calcium triphosphide (100) surface in C2/m, thickness t = 7.9 Å / HSE12s / computed min. direct gap 0.373 eV
Cs₂Cd₂SPo₂ in C2/m / DFT-r2SCAN / computed maximum gap around the Fermi energy 1.468 eV / computed occupied-unoccupied gap 1.468 eV
Y₃IrRhPtZn₃ in P3, palladium-for-rhodium substitution (Pd(Rh)), 1 out of 6 / DFT-PBEsol / electronic density of states near the Fermi level (within about 0.4 eV) 0.554 states/eV per atom
Ta2AlC MAX phase in P63/mmc / MS0 / electronic density of states near the Fermi level (within about 0.4 eV) 0.300 states/eV per atom
Cu₇Al intermetallic in Fm3̄m, neutral hydrogen at an interstitial site (Hᵢ), simulation box of 32 atoms / DFT-r2SCAN / electronic density of states near the Fermi level (within about 0.4 eV) 0.270 states/eV per atom
MgAu₆ intermetallic in P4/mmm, neutral vacant gold site (Va(Au)) (8-fold site), simulation box of 28 atoms / DFT-r2SCAN / mean radial shift ⟨Δr⟩ of the defect's first neighbours (negative if inward) -0.061 Å / maximum change in position of a host atom 0.062 Å
KNa₂SbCl₆ in R3, strontium-for-sodium substitution (Sr(Na)) (site 1 of 2), 1 out of 8 / MACE-MPA-0 (machine-learned potential) / energy of substitution -2.07 eV
Sc₃Pd₁₂In intermetallic in P4/mmm / DFT-r2SCAN / E_f -0.79 eV/atom
Y6Se2S3 in C2/m, Hf substituting for Y (next to 6 S), 1 in 18 / vdW-DF (remark: doubtful: it includes the strain energy of another functional's geometry) / energy of substitution 2.20 eV
Ba3Se2Po in P-3m1, (10-10) surface, 12.3 Å film / DFT-PBEsol / E_surf 0.80 J m⁻²
Ti₂PSe₂ in R3̄m, 2D sheet, 3 layers thick / rVV10 / vacuum work function 5.47 eV
Pb₄SnSSe₄ (100) surface in I4/m, thickness t = 9.5 Å / MS-B86bl (remark: doubtful: it includes the strain energy of another functional's geometry) / E_surf 0.20 J m⁻²
AgP₂F₁₂, arsenic-for-phosphorus substitution (As(P)) in a sheet, 1 out of 6 / DFT (LDA) / vacuum work function 9.95 eV
Ba₃IrC₃N₃ (0001) surface in P6₃/m, thickness t = 5.7 Å / DFT (LDA) / ionization potential (IP) 1.71 eV
SrMgAu₂Zn₂ intermetallic in P3̄m1, (112̄0) slab, thickness t = 6.7 Å / rMS-RPBEl (remark: doubtful: it includes the strain energy of another functional's geometry) / E_surf 0.89 J m⁻²
strontium copper oxide SrCuO₂ in Cmcm, (100) slab, thickness t = 7.2 Å / DFT-r2SCAN / average distance from each atom to its closest neighbor 1.999 Å / slab thickness d between the centres of the outermost atoms 5.340 Å / shortest interatomic distance 1.859 Å
WCo₂Ni intermetallic, (100)-oriented slab, ~9 Å thick ({110} of the parent tetragonal lattice), outermost Co replaced by Ir / DFT (LDA) / electronic density of states near the Fermi level (within about 0.2 eV) 0.984 states/eV per atom
Hf₂SSe₃ in P2/m, 2D sheet, 2 layers thick / r²SCAN+D3(BJ) / cleavage energy 0.35 J m⁻²
Y₃PtZn₂ intermetallic in P3̄m1, (101̄0) slab, thickness t = 8.5 Å / DFT-r2SCAN / E_surf 1.22 J m⁻²
Pd₂AuSn₄ intermetallic in C2/m, (110) slab, thickness t = 7.5 Å / vdW-DF-cx / vacuum work function 4.25 eV
ScZrZn₃ intermetallic, (010)-oriented slab, ~13 Å thick, indexed on the ordered crystal's axes / DFT-HSE06 / computed band-gap energy 0.00 eV
Co₂Ni₃Al₂ intermetallic in C2/m / HISS / electronic density of states near the Fermi level (within about 0.2 eV) 0.285 states/eV per atom / spin polarization P close to the Fermi level -13.93 %
Zr₂Se₃Te in Cm / HSE03 / computed band-gap energy 0.22 eV
CaMg₂Au₂ intermetallic in I4/mmm, strontium-for-calcium substitution (Sr(Ca)), 1 out of 5 / DFT-r2SCAN / lattice parameter along the a axis 4.268 Å / unit-cell edge length c 12.36 Å / average distance from the impurity site to the 8 nearest atoms 3.351 Å / atomic volume change ΔΩ/Ω0 1.272 %